ZnVP2O7 (P-1)
functional: r2SCAN+U
asymptotic Curie temperature: -15 K

Zr2Zn3Al (P63/mmc)
functional: DFT (r2SCAN)
electric field gradient V_zz at Zr: -1.46 ×10²¹ V/m²
(V_xx − V_yy)/V_zz at the Zr site: 0.66
Zr quadrupolar coupling magnitude: 6.20 MHz
highest nuclear quadrupole resonance frequency of zirconium: 1.73 MHz
electric field gradient V_zz at Zn: 4.47 ×10²¹ V/m²
(V_xx − V_yy)/V_zz at the Zn site: 0.28

ZrP2S6 (P42/m)
functional: DFT (r2SCAN)
Bader partial charge averaged over Zr sites: 2.18 e
Bader partial charge averaged over P sites: 1.40 e
Bader partial charge averaged over S sites: -0.83 e

Hf2Ni3AuAl2 (P3m1)
functional: DFT (r2SCAN)
shear modulus G: 85.5 GPa
elastic modulus (E): 219 GPa
ν: 0.28
ρ_calc: 10.7 g/cm^3
bulk modulus: 167 GPa
universal anisotropy factor A_U: 0.06

HfTiMnRh (P4mm)
functional: DFT (r2SCAN)
Ti quadrupolar coupling magnitude: 0.676 MHz
highest nuclear quadrupole resonance frequency of titanium: 0.145 MHz
electric field gradient V_zz at Mn: 2.26 ×10²¹ V/m²
(V_xx − V_yy)/V_zz at the Mn site: 0.00
Mn quadrupolar coupling magnitude: 18.0 MHz
highest nuclear quadrupole resonance frequency of manganese: 5.41 MHz

C15H12N6OPbS2 (P-1)
functional: r2SCAN+rVV10
C44: 13.9 GPa
C55: 8.1 GPa
C66: 4.5 GPa
C14: -0.2 GPa
C15: -1.1 GPa
C16: 4.3 GPa

K3PrAc2Se6 (C2/m)
functional: r2SCAN+rVV10 shifted to the HSE06 gap
index of refraction at 589 nm for light polarized 34° from the c-axis: 2.24
n_b(589 nm): 2.39
refractive index at 589 nm in a direction 49° from the a axis: 2.39

Sr2Pt3AuGe4 (P-4m2)
functional: DFT (r2SCAN)
worst-axis ρ_0λ: 43.8 ×10⁻¹⁶ Ω m²

AgAlTeSe (Cc)
functional: r2SCAN+rVV10 shifted to the HSE06 gap
index of refraction at 589 nm for light polarized 9° from the c-axis: 2.82
n_b(589 nm): 2.85
n(589 nm) nearly ⊥ bc: 2.89

AgBi2TeO8 (C2/m)
functional: DFT (r2SCAN)
volume per atom: 13.9 Å³/atom

La3Cu2Ag2 (C2/m)
functional: DFT (r2SCAN)
plasma energy ħω_p: 2.94 eV
rms Fermi velocity ⟨v_F²⟩^(1/2): 3.66 ×10⁵ m/s
product of electrical resistivity ρ and carrier mean free path λ: 22.1 ×10⁻¹⁶ Ω m²
smallest principal plasma frequency: 2.45 eV
ħω_p (max): 3.40 eV
ρ × λ (best axis): 17.1 ×10⁻¹⁶ Ω m²

Ca2BiAs2 (P4/mbm)
functional: r2SCAN+rVV10
⟨V_Bader⟩(Ca): 14.2 Å3
⟨V_Bader⟩(Bi): 32.8 Å3
⟨V_Bader⟩(As): 32.7 Å3